## gas-phase ion-pair formation e⁻ + GeCl3(hfac) → GeCl2(hfac)⁺ + Cl⁻ + e⁻, hfac: hexafluoroacetylacetonato
PBE0-D3(BJ)//ωB97X-D3(BJ) results
remark: not checked against measurements
thermochemical threshold energy at 0 K: 6.75 eV

## gas-phase ion-pair formation e⁻ + AlH(NMe2) → AlH⁻ + NMe2⁺ (rearranged) + e⁻
CCSD(T)//ωB97X-D3(BJ) results
remark: not checked against measurements
thermochemical threshold energy at 0 K: 8.04 eV

## the gas-phase ion-pair formation e⁻ + Cu(Me-amd)2 → Cu(Me-amd)⁺ + Me-amd⁻ + e⁻, Me-amd: N,N'-dimethylacetamidinato
ωB97M-V//ωB97X-D3(BJ) results
remark: not checked against measurements
thermochemical threshold energy at 0 K: 7.91 eV

## the gas-phase dissociative electron attachment e⁻ + V(NtBu)F3 → VF3⁻ + NtBu
ωB97M-V//ωB97X-D3(BJ) results
remark: not checked against measurements
thermochemical threshold energy at 0 K: 1.56 eV

## gas-phase dissociative ionization e⁻ + Hf(OMe)4(thf) → Hf(OMe)3(thf) + OCH3⁺ (rearranged) + 2 e⁻, thf: tetrahydrofuran
PBE0-D3(BJ)//ωB97X-D3(BJ) results
remark: not checked against measurements
thermochemical threshold energy at 0 K: 12.21 eV

## gas-phase ion-pair formation e⁻ + Pt(CO)2(NCMe) → Pt(CO)2⁻ + MeCN⁺ + e⁻, NCMe: acetonitrile
r²SCAN-D4//ωB97X-D3(BJ) results
remark: not checked against measurements
thermochemical threshold energy at 0 K: 11.13 eV

## gas-phase dissociative ionization e⁻ + Nb(O)Et3 → NbEt3 + O⁺ + 2 e⁻
PBE0-D3(BJ)//ωB97X-D3(BJ) results
remark: not checked against measurements
thermochemical threshold energy at 0 K: 21.45 eV

## gas-phase dissociative electron attachment e⁻ + NiF(iPr-amd) → Ni(iPr-amd) + F⁻, iPr-amd: N,N'-diisopropylacetamidinato
PBE0-D3(BJ)//ωB97X-D3(BJ) results
remark: not checked against measurements
thermochemical threshold energy at 0 K: 1.79 eV